First-principles data

HSE06-D3(BJ)//r2SCAN+rVV10 run on hydroxylated monoclinic ZrO2(-111), with 4.5 bridging OH per nm², reaction O-H* + RuO4 → O-RuO3(OH)*, 1.33 nm² cell (remark: r2SCAN+rVV10 missed its lab check on barriers; includes a rearrangement of the surface) finished: E_a from the adsorbed state = 1.10 eV
r2SCAN with HSE06 band edges run on ordered Hf0.5Zr0.5O2 (Cmmm), chromium substituting for hafnium (Cr_{Hf}), dopant-favourable growth limit, (Δμ_Cr, Δμ_Hf) = (-4.49, -9.21) eV with respect to the elements (remark: the host itself is unstable; the chemical potentials are unsure; not checked against measurements) finished: formation energy at the VBM for charge state +2 = -0.72 eV, formation energy at the VBM for charge state +1 = 0.05 eV, formation energy at the VBM for charge state 0 = 1.18 eV, formation energy at the VBM for charge state -1 = 2.81 eV, formation energy at the VBM for charge state -2 = 7.37 eV, formation energy at the VBM for charge state -3 = 12.47 eV
rev-vdW-DF2 run on Al(N(CH3)2) adsorbed on Al/Ir-terminated IrAl(110) (remark: this method missed its lab check) finished: energy of formation from Al(s), CH4(g), NH3(g) and H2(g) = -0.36 eV
r2SCAN-D4//PBE0-D3(BJ) run on the gas-phase reaction GeI2 → GeI + I (remark: spin-orbit coupling is treated only roughly) finished: BDE at 298 K = 259.2 kJ/mol
harmonic transition-state theory on optB88-vdW//rev-vdW-DF2 run on SiI* + H* → HI* + Si* on the silicon-terminated (10-12) surface of TaSi2 (remark: the same calculation in rev-vdW-DF2 missed its lab check on barriers; the saddle is mainly another motion than the bond's breaking) finished: log₁₀(k_1/s⁻¹), forward step, per site with θ = 1 for each adsorbed reactant, T = 200 °C = -4.4, log₁₀(k_1/s⁻¹), forward step, per site with θ = 1 for each adsorbed reactant, T = 300 °C = -1.1, log₁₀(k_1/s⁻¹), forward step, per site with θ = 1 for each adsorbed reactant, T = 400 °C = 1.3, log10 of the reverse rate constant in s⁻¹ at 300 °C, per site at unit coverages = 8.9
ωB97M(2) with measured sublimation enthalpies run on reaction Ir(EtCp)(CO)2(g) → Ir(s) + 19/20 cyclo[C(CHCH3)CHCHCHCH](g) + 2 CO(g) + 7/20 CH4(g) (remark: the same calculation in ωB97M-V missed its lab check) finished: enthalpy change of the reaction at 298 K = 2.37 eV
transition-state theory on r2SCAN+rVV10 run on NH2/NH-terminated amorphous Si3N4 (4.3 NH2/nm², 4.3 NH/nm²), reaction N-H* + WF6 → N-WF5* + HF, surface cell area 1.16 nm², p = 10 Pa (remark: not checked against measurements; its edge-sharing tetrahedra may be unusually reactive; one patch of a glass that a learned potential made; the slab has a lower form) finished: Arrhenius activation energy for desorption of the gaseous product at 250 °C = 0.27 eV, log10(A_des / s⁻¹) for the gaseous product at 250 °C = 15.4, log10 of the desorption rate constant of the gaseous product in s⁻¹ at 250 °C = 12.9
r2SCAN with semicore states run on amorphous Ga2O3, O atom (bonded to 3 Ga at 1.80 to 1.96 Å), melt-quench model no. 2, without defects (remark: such values missed their lab check; a learned potential made the glass) finished: ¹⁷O C_Q = 5.01 MHz
r2SCAN + transition-state theory with r2SCAN vibrations run on ruthenium silicide Ru2Si (Pnma), 0.2 at% Ru above stoichiometry (remark: this method missed its lab check on diffusion in compounds; a lower path may exist) finished: E_a of the net-transport (non-tracer) diffusivity of Si along b at 300 °C = 3.58 eV, log₁₀(D_b / cm² s⁻¹) for net Si transport at 100 °C (non-tracer) = -49.9, log₁₀(D_b / cm² s⁻¹) for net Si transport at 300 °C (non-tracer) = -33.0, log₁₀(D_b / cm² s⁻¹) for net Si transport at 400 °C (non-tracer) = -28.4, D_0 of Si for net transport (not tracer), ∥ b = 0.03 cm²/s, activation volume ΔV* of the net-transport diffusion coefficient of Si along b (not the tracer coefficient) = 0.57 atomic volumes
rev-vdW-DF2 run on ZrCp(NMe2)3 adsorbed on bare Co(0001), coverage 0.68 per nm², intact finished: d_min(N_ads-Co_surf) = 2.13 Å
r2SCAN run on P impurity at the (11-23) symmetric tilt boundary with [1-100] tilt axis in hexagonal close-packed Ru, solute coverage of one atom per 0.83 nm² (remark: this method missed its lab check) finished: energy change on moving the solute from a substitutional site in bulk Ru to the most stable segregation site = -1.71 eV
ωB97M-V//ωB97X-D3(BJ) run on gaseous WClBr4, name: tetrabromochlorotungsten finished: cation energy change on optimisation from the neutral molecule's geometry = -0.16 eV, anion relaxation energy (E_relaxed − E_neutral geometry) = -0.26 eV
ωB97M-V//ωB97X-D3(BJ) run on gas-phase dissociation ZnEt(iPr) → ZnEt + iPr (remark: not checked against measurements) finished: BDE at 0 K = 2.59 eV
HSE06 run on wurtzite AlN (P63mc), Ge on Al's site next to a vacancy of N, in its lowest form at each charge (remark: not checked against measurements) finished: formation energy relative to the unstrained crystal at -1.5% hydrostatic volume strain, defect charge 0 = 26 meV, formation energy relative to the unstrained crystal at +1.5% hydrostatic volume strain, defect charge 0 = -37 meV, ΔE_form (-2% biaxial strain, (001) plane, q = 0) = -431 meV, ΔE_form (+2% biaxial strain, (001) plane, q = 0) = 301 meV, change in defect formation energy at -1% strain under uniaxial stress along [100] for charge state 0, most favorable orientation = -70 meV, change in defect formation energy at +1% strain under uniaxial stress along [100] for charge state 0, most favorable orientation = 61 meV
r2SCAN+rVV10 run on a free-standing (210) film of 5 cation layers cut from rock salt (Fm-3m) MgO, bare (remark: not checked against measurements) finished: average surface M–O_4c bond length = 2.08 Å, mean QTAIM charge of surface O with 4 nearest-neighbour cations = -1.66 e, average surface M–O_5c bond length = 2.05 Å, mean QTAIM charge of surface O with 5 nearest-neighbour cations = -1.66 e
CCSD(T)//ωB97X-D3(BJ) run on gaseous LuBr, name: lutetium monobromide (remark: not checked against measurements; includes a large, rough spin-orbit shift) finished: EA_vert = 0.39 eV
HSE06 ΔSCF on r2SCAN+rVV10 geometries run on amorphous Al2O3 with 7.2 F per nm², surface Al atom (bonded to F and 4 O, and to F of the adsorbate; 3.5 Å below the adsorbate-free surface's top heavy atom) beside reacted NF3 (split into NO (with O from the slab, with no bond to the surface) and 3 × F (on Al)), coverage 0.90 per nm² (remark: its lab check passed, but had no case like this; one small patch, and a learned potential made the glass; the surface is metastable, as it has a lower form; other products may be lower) finished: binding energy offset of the aluminum 2p3/2 photoemission peak from the substrate's own peak = 0.47 eV
LAK on r2SCAN geometries run on F-43m GaAs containing 6.9×10²⁰ cm⁻³ of Te_As defects (3.12% of As sites), periodically doped with neutral impurities, r2SCAN cell parameters from before doping, excluding SOC (remark: the same calculation in HSE06 missed its lab check; the sampled k-points may miss some valleys) finished: E_F relative to the VB edge = 2.005 eV, energy upshift ΔE of the fundamental absorption edge = 0.642 eV, electron Drude effective mass = 0.212 m0, bare plasma frequency ω_p = 2.11 eV
r2SCAN+rVV10 run on amorphous SiO2 surface model (OH coverage = 4.1 nm⁻²), band of the Si-O stretch of OH bonded to Si (mixed with the motion of the slab's own bonds; the lower in wavenumber of 2 such; one mode per cell) at the reacting site after the step O-H* + SiMe2(NMe2)2 → O-SiMe(NMe2)2* + CH4, 1.5 nm² surface cell (remark: such values missed their lab check in r2SCAN+rVV10; one small patch, and a learned potential made the glass; the product may have lower forms) finished: harmonic vibrational frequency = 931 cm^-1, harmonic band position after H → D exchange = 935 cm^-1
transition-state theory on optB88-vdW//r2SCAN+rVV10 run on bare TiN(100), tetrakis(dimethylamido)zirconium adsorbed on a full inhibitor layer of aniline (bound by aniline → C6H6N* + ½ H2; 4.5 per nm²), 1.78 nm² cell, gas at 10 Pa (remark: not checked against measurements; its electronic state is in doubt; with estimated vibrations) finished: log10 of the equilibrium fractional coverage of the molecular (non-dissociated) precursor state at 250 °C, ignoring its reactions = -7.6
LAK on r2SCAN geometries run on amorphous InGaZnO4, In atom (bonded to 4 O and 1 H; to 5 O without the defect; 1.82 Å from the defect) at an O vacancy holding two H (charge 0; as two H on metals; the missing O was bonded to 2 In, 1 Ga and 1 Zn; nearest metals In at 2.1 Å, Zn at 2.2 Å, Ga at 2.3 Å, In at 2.6 Å and Zn at 3.0 Å) (remark: such values missed their lab check, which had only other elements; a learned potential made the glass) finished: ¹¹⁵In quadrupolar coupling constant C_Q = -169 MHz
r2SCAN molecular dynamics run on bare W(100), one impact of a neutral 15 eV He atom, incident along the normal, on a line that passes 1.63 Å from W at the top and 1.06 Å from W 1.5 Å below the top, slab at 0 K, depths below the host's highest atom, negative above it (remark: one trajectory, not a mean) finished: projectile depth after 0.5 fs = -3.12 Å, projectile depth after 2.9 fs = -2.47 Å, projectile depth after 5.3 fs = -1.82 Å, projectile depth after 7.8 fs = -1.17 Å, projectile depth after 10.4 fs = -0.53 Å, projectile depth after 13.2 fs = 0.12 Å
PBE0-D3(BJ) run on gaseous Ta(NtBu)H(NMe2)2 finished: r_min(Ta–N), centre to ligand = 1.759 Å, r_max(Ta–N), central atom to ligand = 1.980 Å, interatomic distance between the central tantalum atom and the hydrogen atom of the ligand = 1.796 Å, intrinsic atomic orbital (IAO) charge of the central Ta atom = 1.27 e, Bader charge of the central Ta atom = 2.42 e
r2SCAN on HSE06 geometries run on hafnium oxide HfO2 (Pca2_1), oxygen self-interstitial (O_{i}), -1 charge state, S = 1/2, symmetry close to C1 (remark: this charge is never the stable one; the electron may be partly the host's own) finished: integrated spin density summed over all Hf sites = -0.01 electrons, integrated spin density summed over all O sites = 1.01 electrons